First-principles data

calcium zirconium trioxide in P4mm by DFT-LDA -> calculated minimum direct band gap 3.659 eV
ZrWTe₈ in P422 by PET-MAD-S 1.6 (machine-learned potential) -> elastic constant C44 8.62 GPa, Poisson's ratio (Voigt–Reuss–Hill average) 0.230, polycrystalline longitudinal elastic wave velocity v_l 2.777 km s⁻¹, transverse sound velocity v_t of the polycrystalline aggregate 1.645 km s⁻¹, θ_D from elastic constants 173.1 K
TiMoCo4 in F-43m by PBE+rVV10L (remark: doubtful: it includes the strain energy of another functional's geometry) -> ΔH_f -0.11 eV per atom
niobium(III) nitride in I4₁md by DFT (PBE) -> calculated band-gap energy 0.28 eV [measured: NbN (δ, cubic, Fm-3m): band gap = 0 eV (a metal, no gap)]
HgZnTe2 in P3m1 by DFT-LDA -> lowest zone-center optical phonon frequency (negative if imaginary) 27.05 cm-1
Cs₂NaFeF₆ in Fm3̄m by r2SCAN meta-GGA (remark: doubtful: the cell isn't fully relaxed) -> hole conductivity effective mass (directional harmonic mean) 7.947 m_0, maximum spin magnetic moment on a single atom 4.249 Bohr magnetons
Sn₅C₃Ge₂ in P3m1 by PET-MAD-S 1.6 (machine-learned potential) -> bulk modulus B_0 46 GPa
MgAl in R-3m, -3% uniaxial strain along [1-100], other dimensions held by MEAM (force field) (remark: without LO-TO splitting) -> highest phonon wavenumber at q = 0 (without LO–TO splitting) 302 cm-1
MnP-type platinum monosilicide, under 6 GPa by DFT (PBEsol) (remark: without LO-TO splitting) -> highest phonon wavenumber at q = 0 (without LO–TO splitting) 418 cm-1
HfTiZr₂O₈ in Immm, constrained to the HfTiGe₂O₈ lattice by r2SCAN meta-GGA (remark: without LO-TO splitting) -> highest phonon wavenumber at q = 0 (without LO–TO splitting) 980 cm-1
ordered Na₀.₅Li₀.₅C in Imm2 by PBE+D4 -> electron effective mass 1.19 m_0
HAuO₂ in Pmn2₁ by DFT (PBE) -> density ρ 7.245 g cm⁻³, nearest-neighbor distance averaged over all atoms 1.396 Å, lattice parameter a 3.084 Å, b lattice parameter 4.572 Å, cell parameter along the c axis 7.476 Å, average of the 6 shortest interatomic distances from the Au site 2.230 Å
PdFe in Pm-3m, on the lattice of CoFe by PW91 -> total magnetic moment per atom 1.55 μ_B/atom [measured: unstrained PdFe (disordered fcc, Fm-3m): saturation moment per atom = 1.5 μB (298 K, atomically disordered)]
KSbS2 in C2/c by DFT (PBEsol) -> mean atomic volume 28.6 Å^3/atom
awaruite (FeNi₃), under uniaxial strain of +0.5% in the [001] direction by WC -> total DOS at the Fermi energy 0.757 states/eV per atom, spin polarization near the Fermi level -60.56 %, maximum spin magnetic moment on a single atom 2.843 Bohr magnetons [measured: unstrained FeNi3 (Cu3Au type (L1_2), Pm-3m): ordered moment = 2.97 μB (for Fe, 298 K, neutron diffraction and magnetization)]
tetragonal lanthanum orthovanadate, (100) in-plane biaxial strain of +1% by r2SCAN meta-GGA (remark: doubtful) -> hole conductivity effective mass (directional harmonic mean) 1.548 m_0
4H-carborundum, under uniaxial strain of -3% in the [0001] direction by DFT (PBEsol) -> lattice parameter a 3.088 Å, cell parameter along the c axis 9.774 Å, density ρ 3.300 g cm⁻³, nearest-neighbor distance averaged over all atoms 1.856 Å, minimum distance from Si to its nearest neighbors 1.854 Å, largest Si–ligand distance in the first coordination shell 1.879 Å [measured: unstrained SiC (4-layer polytype, P63mc): density = 3.2 g/cm³ (ceramic, sintered, mixed 4H/6H, powder with 1.69 wt% O); unstrained SiC (4H, P63mc): a = 3.07 Å]
LiLaIn₆ in P4/mmm, under uniaxial strain of +2% in the [110] direction by DFT (PBEsol) (remark: doubtful: the k-mesh, or the interpolation on it, may be too coarse) -> mean atomic volume 24.3 Å^3/atom
ordered Cd₀.₂₅Mg₀.₇₅O in Pm by DFT-LDA -> electron effective mass 0.27 m_0
ordered Ta₀.₅Nb₀.₅C in P6̄m2 by r2SCAN meta-GGA -> DOS within ~0.2 eV of E_F 0.424 states/eV per atom, average Fermi velocity 6.247 10⁵ m/s
W₂Nb₂SeTe₇ in P3m1 by rev-vdW-DF2 (remark: doubtful) -> DOS within ~0.4 eV of E_F 0.478 states/eV per atom
Hf3SnO8 in P4/mmm by r2SCAN meta-GGA -> mean atomic volume 10.8 Å^3/atom
TaNb3N4 in C2/m, at 2.5 GPa by r2SCAN meta-GGA -> largest Nb–ligand distance in the first coordination shell 2.356 Å, volumetric strain -0.785 %
Ga₂Al₃P₄As in R3m, constrained to the In₂Al₃P₄As lattice by DFT (PBEsol) -> electron effective mass 0.11 m_0